Calculated properties

According to HSEsol, Co3GeAl2 (P4/mmm) has a density of states within about 0.2 eV of the Fermi level of 0.249 states/eV per atom, a spin polarisation near the Fermi level of 19.64 %, a shear modulus (Hill average) of 98.66 GPa, a Young's modulus (Hill average) of 250.3 GPa, an elastic constant C11 of 299.8 GPa and an elastic constant C12 of 121.5 GPa.
According to SevenNet-0 (machine-learned potential), TiNiIrSn (I-4m2) (at the lattice parameters of TiIrRhSn) (remark: without LO-TO splitting) has a top optical phonon of 176 cm⁻¹.
At the HSE level, V2Tl (I4/mmm) shows a calculated band gap of 0.00 eV.
According to r²SCAN, KGaSi (P-6m2) has a volume of 27.0 Å³ per atom.